First-principles data

DFT (PBEsol) run on B20 CoSi (space group P213, #198), uniaxial [001] strain of -1% finished: density = 6.820 g/cm³, mean distance to the nearest neighbour = 2.302 Å, shortest distance from Si to its first shell of neighbours = 2.302 Å, longest distance from Si to its first shell of neighbours = 2.729 Å, mean transverse strain = 0.288 % [lab value: unstrained CoSi (cubic, P213): density = 6.6 g/cm³]
DFT (PBE) run on AgY2Ge2 (space group P4/mbm, #127) finished: density = 6.543 g/cm³, mean distance to the nearest neighbour = 2.761 Å, lattice constant a = 7.152 Å, lattice constant c = 4.276 Å, mean distance from the Ag site to its 4 nearest neighbours = 2.819 Å
DFT (PBEsol) run on InTaO4 (space group P-4m2, #115) finished: density = 8.928 g/cm³, mean distance to the nearest neighbour = 2.026 Å, lattice constant a = 3.510 Å, lattice constant c = 5.432 Å, mean distance from the In site to its 4 nearest neighbours = 2.093 Å
DFT (r2SCAN) run on SrSi (space group Pnma, #62) finished: density = 3.483 g/cm³, mean distance to the nearest neighbour = 2.867 Å, lattice constant a = 8.913 Å, lattice constant b = 4.045 Å, lattice constant c = 6.120 Å, mean distance from the Sr site to its 7 nearest neighbours = 3.306 Å [lab value: SrSi (CrB type (CaSi isotype), Cmcm): density = 3.39 g/cm³ (single crystal)]
rev-vdW-DF2 run on Cd2SSe (space group Amm2, #38) finished: density = 5.912 g/cm³, mean distance to the nearest neighbour = 2.691 Å, lattice constant a = 3.895 Å, lattice constant b = 3.833 Å, lattice constant c = 12.64 Å, mean distance from the Cd site to its 5 nearest neighbours = 2.751 Å
DFT (PBE) run on WZr2TiSi4 (space group Pm, #6) finished: density = 6.802 g/cm³, mean distance to the nearest neighbour = 2.540 Å, lattice constant a = 5.128 Å, lattice constant b = 3.775 Å, lattice constant c = 6.640 Å, β of the conventional cell = 90.62 °
DFT (PBEsol) run on zincblende CdO finished: density = 6.530 g/cm³, mean distance to the nearest neighbour = 2.197 Å, lattice constant a = 5.074 Å, mean distance from the Cd site to its 4 nearest neighbours = 2.197 Å [lab value: CdO (cubic, Fm-3m): density = 8150 kg/m³, or 8.15 g/cm³ (298 K)]
PBE+D3(BJ) run on fluorite-type BaCl2 finished: density = 3.572 g/cm³, mean distance to the nearest neighbour = 3.156 Å, lattice constant a = 7.288 Å, shortest distance from Ba to another atom = 3.156 Å [lab value: a = 7.34 Å (fluorite); BaCl2 (Pnma): density = 3.9 g/cm³ (298 K)]
DFT (PBEsol) run on Zn2Bi (space group P63/mmc, #194) finished: density = 8.980 g/cm³, mean distance to the nearest neighbour = 2.834 Å, lattice constant a = 5.059 Å, lattice constant c = 5.668 Å, mean distance from the Zn site to its first shell of neighbours = 3.141 Å
DFT (r2SCAN) run on Pb2NiWO6 (space group Fm-3m, #225) finished: density = 9.966 g/cm³, mean distance to the nearest neighbour = 2.115 Å, lattice constant a = 7.947 Å, mean distance from the Pb site to its 12 nearest neighbours = 2.810 Å [lab value: a = 7.977 Å (cubic perovskite, 298 K, synthesised at high pressure, X-ray powder diffraction)]
DFT (PBE) run on Fe2CuNi5 (space group Pmmm, #47) finished: density = 8.624 g/cm³, mean distance to the nearest neighbour = 2.495 Å, lattice constant a = 3.510 Å, lattice constant b = 3.579 Å, lattice constant c = 7.185 Å, mean distance from the Cu site to its 12 nearest neighbours = 2.531 Å
DFT (PBEsol) run on Pb2LaTaO6 (space group C2/m) finished: density = 9.035 g/cm³, mean distance to the nearest neighbour = 2.128 Å, lattice constant a = 10.04 Å, lattice constant b = 5.892 Å, lattice constant c = 6.189 Å, β of the conventional cell = 123.5 °
rev-vdW-DF2 run on WSSe (space group P3m1, #156) finished: density = 8.505 g/cm³, mean distance to the nearest neighbour = 2.473 Å, lattice constant a = 3.238 Å, lattice constant c = 6.341 Å, mean distance from the W site to its 6 nearest neighbours = 2.497 Å
rev-vdW-DF2 run on SnHgSeTe (space group R3m, #160) finished: density = 7.912 g/cm³, mean distance to the nearest neighbour = 2.989 Å, lattice constant a = 4.288 Å, lattice constant c = 20.80 Å, mean distance from the Hg site to its 6 nearest neighbours = 3.019 Å
PBE+D3(BJ) run on YI3 (space group P-31m) finished: density = 4.729 g/cm³, mean distance to the nearest neighbour = 3.018 Å, lattice constant a = 7.423 Å, lattice constant c = 6.910 Å, mean distance from the Y site to its 6 nearest neighbours = 3.018 Å [lab value: YI3 (trigonal, R-3): density = 4.62 g/cm³]
r2SCAN+rVV10 run on Pb2SiC (space group P-6m2, #187) finished: density = 6.823 g/cm³, mean distance to the nearest neighbour = 2.408 Å, lattice constant a = 4.170 Å, mean distance from the Pb site to its 3 nearest neighbours = 2.408 Å